{"formula": "substitutional Cl at the O site in a-InGaZnO with In:Ga:Zn = 5:1:3", "case": "mean value over the sites", "xc": "DD-PBE0", "remark": "a learned potential made the glass; not checked against measurements; the sites that gave a value needn't be typical", "reaction energy for filling the oxygen vacancy with ½Cl2 (charge state 0 → +1, Fermi level at the CBM, negative if favorable) [eV]": -1.24, "reaction energy for filling the oxygen vacancy with ½Cl2 (charge state +2 → +1, Fermi level at the CBM, negative if favorable) [eV]": -1.40}
{"formula": "Cl_O in low-density a-InGaZnO4 (4.75 g/cm³)", "case": "O site originally coordinated by three Zn at 1.95, 2.00 and 2.05 Å and one In at 2.06 Å", "xc": "HSE06 (relaxed in HSE06)", "remark": "a learned potential made the glass; not checked against measurements; one site in one model; includes a lasting rearrangement of the glass", "reaction energy for filling the oxygen vacancy with ½Cl2 (charge state 0 → +1, Fermi level at the CBM, negative if favorable) [eV]": -1.98, "reaction energy for filling the oxygen vacancy with ½Cl2 (charge state +2 → +1, Fermi level at the CBM, negative if favorable) [eV]": -2.40}
{"formula": "Cl on O's site in amorphous In-Ga oxide (In:Ga = 3:1)", "case": "at an O site originally bonded to In at 2.15 Å, In at 2.16 Å, In at 2.17 Å, In at 2.21 Å", "xc": "r2SCAN meta-GGA", "remark": "a learned potential made the glass; not checked against measurements; one site in one model; includes a lasting rearrangement of the glass", "reaction energy for filling the oxygen vacancy with ½Cl2 (charge state 0 → +1, Fermi level at the CBM, negative if favorable) [eV]": -2.51, "reaction energy for filling the oxygen vacancy with ½Cl2 (charge state +2 → +1, Fermi level at the CBM, negative if favorable) [eV]": -2.17}
{"formula": "N on O's site in amorphous In-Ga oxide (In:Ga = 1:5)", "case": "mean over sites", "xc": "DD-PBE0", "remark": "a learned potential made the glass; not checked against measurements, and a related check on crystals missed; the sites that gave a value needn't be typical", "reaction energy for filling the oxygen vacancy with ½N2 (charge state +2 → -1, Fermi level at the CBM, negative if favorable) [eV]": -2.88}
{"formula": "Cl on O's site in amorphous In-Ga-Zn oxide (In:Ga:Zn = 2:3:1)", "case": "at an O site originally bonded to Ga at 1.88 Å, Ga at 2.02 Å, Zn at 2.12 Å, In at 2.22 Å", "xc": "HSE06 (relaxed in HSE06)", "remark": "a learned potential made the glass; not checked against measurements; one site in one model; includes a lasting rearrangement of the glass", "reaction energy for filling the oxygen vacancy with ½Cl2 (charge state 0 → +1, Fermi level at the CBM, negative if favorable) [eV]": -1.79, "reaction energy for filling the oxygen vacancy with ½Cl2 (charge state +2 → +1, Fermi level at the CBM, negative if favorable) [eV]": -1.48}
{"formula": "N_O in amorphous In-Ga oxide (In:Ga = 1:2)", "case": "on a host O site, original nearest neighbours Ga (1.94 Å), Ga (1.97 Å) and In (2.19 Å)", "xc": "HSE06 hybrid DFT", "remark": "a learned potential made the glass; not checked against measurements, and a related check on crystals missed; one site in one model", "reaction energy for filling the oxygen vacancy with ½N2 (charge state +2 → -1, Fermi level at the CBM, negative if favorable) [eV]": 1.41}
{"formula": "N_O in amorphous Ga-Zn oxide (Ga:Zn = 1:1)", "case": "on a host O site, original nearest neighbours Ga (1.86 Å), Ga (1.87 Å) and Zn (1.93 Å)", "xc": "DD-PBE0", "remark": "a learned potential made the glass; not checked against measurements, and a related check on crystals missed; one site in one model", "reaction energy for filling the oxygen vacancy with ½N2 (charge state 0 → -1, Fermi level at the CBM, negative if favorable) [eV]": -0.42, "reaction energy for filling the oxygen vacancy with ½N2 (charge state +2 → -1, Fermi level at the CBM, negative if favorable) [eV]": -2.71}
{"formula": "Cl on O's site in amorphous Ga-Zn oxide (Ga:Zn = 5:1)", "case": "at an O site originally bonded to Ga at 1.85 Å, Ga at 1.85 Å, Ga at 1.89 Å", "xc": "HISS", "remark": "a learned potential made the glass; not checked against measurements; one site in one model; a lower form of another sort isn't counted", "reaction energy for filling the oxygen vacancy with ½Cl2 (charge state 0 → +1, Fermi level at the CBM, negative if favorable) [eV]": 0.28, "reaction energy for filling the oxygen vacancy with ½Cl2 (charge state +2 → +1, Fermi level at the CBM, negative if favorable) [eV]": -0.62}
{"formula": "substitutional Cl at the O site in a-InGaZnO with In:Ga:Zn = 1:1:2", "case": "O site, pre-defect nearest-neighbor distances 1.94 Å (Zn), 2.00 Å (Zn), 2.12 Å (In), 2.14 Å (Ga)", "xc": "HISS", "remark": "a learned potential made the glass; not checked against measurements; one site in one model; includes a lasting rearrangement of the glass", "reaction energy for filling the oxygen vacancy with ½Cl2 (charge state 0 → +1, Fermi level at the CBM, negative if favorable) [eV]": -1.78, "reaction energy for filling the oxygen vacancy with ½Cl2 (charge state +2 → +1, Fermi level at the CBM, negative if favorable) [eV]": -3.61}
{"formula": "substitutional Cl at the O site in a-InGaZnO with In:Ga:Zn = 1:4:1", "case": "mean value over the sites", "xc": "r2SCAN meta-GGA", "remark": "a learned potential made the glass; not checked against measurements; the sites that gave a value needn't be typical", "reaction energy for filling the oxygen vacancy with ½Cl2 (charge state 0 → +1, Fermi level at the CBM, negative if favorable) [eV]": -2.04, "reaction energy for filling the oxygen vacancy with ½Cl2 (charge state +2 → +1, Fermi level at the CBM, negative if favorable) [eV]": -2.12}